DFT results

Calculations on a P_C center in Al5C3N (No. 186) (Wyckoff 2a (0, 0, 0.35), at the chemical potential limit that most favors the defect) with r2SCAN with HSE06 band edges yield a formation energy at the VBM for charge state +1 of 0.86 eV, a formation energy at the VBM for charge state 0 of 2.48 eV and a formation energy at the VBM for charge state -1 of 4.57 eV.

Calculations on a P_C center in SiC (No. 156) (Wyckoff 1a (0, 0, 0.55), at the chemical potential limit that most favors the defect) with r2SCAN with HSE06 band edges yield a formation energy at the VBM for charge state +1 of -0.09 eV and a formation energy at the VBM for charge state 0 of 2.50 eV.